Computed values

Cr2FeP3 (space group Pnma), (101) surface / r2SCAN / surface energy: 1.74 J/m²
(112̄2)-oriented hexagonal SnGaSb surface (space group P6₃mc) / r2SCAN+rVV10 / surface energy: 0.64 J/m²
(012̄)-oriented triclinic Nb₂CuBr₂F₁₂ surface (space group P1̄) / r2SCAN+rVV10 / surface energy: 0.17 J/m²
(010)-oriented orthorhombic GaZn₂AgS₄ surface (space group Pmn2₁) / r2SCAN+rVV10 / surface energy: 0.57 J/m²
(102)-oriented tetragonal Be₅SiB₂C surface (space group I4̄m2) / r2SCAN (remark: may be polar) / surface energy: 1.64 J/m²
(010)-oriented monoclinic NbMg₂N₃ surface (space group Cc) / r2SCAN / surface energy: 2.50 J/m²
BC3N (space group R-3m), (0001) surface, another cut / r2SCAN / surface energy: 0.07 J/m²
Co2RuBe3 (space group C2/m), (111) surface / r2SCAN / surface energy: 2.39 J/m²
WNiBe (space group Pnma), (100) surface, no spin / r2SCAN / surface energy: 3.53 J/m²
(100)-oriented tetragonal Ba₂Co₃O₈ surface (space group I4̄2m) / r2SCAN / surface energy: 0.64 J/m²
Sr4Ca4Ti3Ge5O24 (space group I41/a), (100) surface / r2SCAN (remark: may be polar) / surface energy: 1.32 J/m²
(0001)-oriented rhombohedral Ta₃O surface (space group R3̄c) / r2SCAN / surface energy: 2.05 J/m²
(211)-oriented cubic Ru₂Ca₂O₇ surface (space group Fd3̄m) / r2SCAN (remark: may be polar) / surface energy: 1.43 J/m²
(100)-oriented monoclinic MoWS₈ surface (space group Pc) / r2SCAN+D4 / surface energy: 0.09 J/m²
(111)-oriented cubic Fe₁₆Ti₄Hf₃Sb surface (space group P4̄3m) / r2SCAN / surface energy: 2.45 J/m²
Fe7Ge (space group C2/m), (010) surface / r2SCAN+rVV10 / surface energy: 2.59 J/m²
Nb2Fe (space group P-3m1), (10-10) surface / r2SCAN / surface energy: 2.37 J/m²
(001)-oriented tetragonal Mn₂Ba₃As₂Te₂ surface (space group I4/mmm) / r2SCAN (remark: may be polar) / surface energy: 1.31 J/m²
Ba2Sb2Te5 (space group P21), (102) surface / r2SCAN / surface energy: 0.28 J/m²
hexagonal SiO₂ (silicon dioxide) (space group P6₂22), (112̄0) surface plane / r2SCAN / surface energy: 0.97 J/m² [lab value: SiO2 (quartz, P3121): surface energy 0.76 J/m² (single crystal, (11-20) face, 298 K, double cantilever cleavage)]
YZr2NbFe8 (space group P-4m2), (100) surface / r2SCAN+rVV10 / surface energy: 2.51 J/m²
TaFe2C (space group I4/mmm), (001) surface / r2SCAN / surface energy: 1.83 J/m²
La2RuN3 (space group Immm), (001) surface / r2SCAN / surface energy: 1.07 J/m²
(100)-oriented orthorhombic Hg₂PbF₆ surface (space group Immm) / r2SCAN / surface energy: 0.33 J/m²